DFT results

compound & space group & system & method & remark & result \\
\hline
triclinic ordered Mg$_{0.75}$Cd$_{0.25}$TiN$_{2}$ & P1, no. 1 & - & optB88-vdW & doubtful: it includes the strain energy of another functional's geometry & formation enthalpy -1.58 eV atom⁻¹ \\
orthorhombic SrMgGe (0 0 1) & Pnma, no. 62 & 16.9 Å thin film & DFT (r2SCAN) & - & ionization potential 2.23 eV \\
Ba3ScFe2O9 & P-3m1 & neutral Sc-on-Ba antisite (site 2 of 2), 30-atom cell & DFT (r2SCAN) & doubtful & spin polarization near the Fermi level 65.44 % \\
Ti7Sn4 & R-3m & (10-11) surface, 9.5 Å film & hybrid DFT (HSE06) & doubtful: it includes the strain energy of another functional's geometry & surface energy σ 1.75 J m-2 \\
BaSr2CaTe4 & P2/m & Se substituting for Te (next to 1 Ba, 2 Ca and 3 Sr), 1 in 16 & SG4 & - & computed widest gap in the density of states around E$_{F}$ 1.403 eV; computed gap between the highest occupied and lowest unoccupied levels 1.403 eV \\
cubic SrAuBi & F$\bar{4}$3m, no. 216 & - & DFT-PBEsol & - & N(E) within ~0.4 eV of E$_{F}$ 0.148 states/eV per atom \\
tetragonal Hf$_{4}$MoGe$_{3}$ (1 0 1) & I4/mcm, no. 140 & 11.7 Å thin film & DFT (r2SCAN) & - & surface energy σ 1.92 J m-2 \\
orthorhombic ordered Hf$_{0.5}$Zr$_{0.5}$IrSn & Pmn2$_{1}$, no. 31 & - & DFT-PBEsol & - & atomic volume 19.0 A^3/atom \\